ordered Zr0.5Ti0.5N [P4/mmm] / GGA-PBEsol / average volume per atom: 10.7 Å³ per atom